Simulation summary

- Bi1 Na1 O6 Pb2 (R3, no. 146): HSE06 hybrid DFT calculated E_gap 1.6 eV